Formula  Space group  Case  Functional  Remark  Result
CuPt-ordered Ga0.5Al0.5As  -  +1.5% (0001) biaxial strain, out-of-plane dimension fixed  SevenNet-0 (machine-learned potential)  -  E(ε) − E(0) 4.822 meV atom⁻¹; average of the two in-plane principal stresses (tension taken as positive) 2.090 GPa
CuTiZr  P4/nmm, tetragonal  -  r²SCAN  -  bulk resistivity at room temperature 36 uOhm cm
Ti2Cu5Pd  I4/mmm  -  HSE  doubtful  cell volume per atom 14 Å3/atom
Pt5Ru  Cmmm, orthorhombic  -  r2SCAN+rVV10  -  formation energy 0.0 eV atom⁻¹
NbAgCs2Se4  Fddd, orthorhombic  -  PET-MAD-S 1.6 (machine-learned potential)  -  formation energy -1.2 eV atom⁻¹
PdPtZr6  Pm-3, cubic  -  r²SCAN  -  formation energy -0.5 eV atom⁻¹
Li5HBr3F  Cm, monoclinic  -  GGA-PBEsol  doubtful  electron band mass 1.17 mₑ
TiMgN2  I4_1/amd, tetragonal  in the MgTaN2 lattice  r²SCAN  -  mean nearest-neighbour distance 2.098 Å; ⟨d⟩ from the Ti site to its 6 NNs 2.126 Å
TaCo2Sb2  P-3m1  -  GGA-PBEsol  without LO-TO splitting  top zone-centre optical mode 236 cm^-1
ScFrO2  P6_3/mmc, hexagonal  -  r2SCAN+D3(BJ)-ATM  without LO-TO splitting  top zone-centre optical mode 555 cm^-1
CuSbF6  R-3, rhombohedral  -  SevenNet-l3i5 (machine-learned potential)  without LO-TO splitting  top zone-centre optical mode 485 cm^-1
Cs2H2SSe  Pm, monoclinic  -  GGA-PBEsol  -  cell volume per atom 31 Å3/atom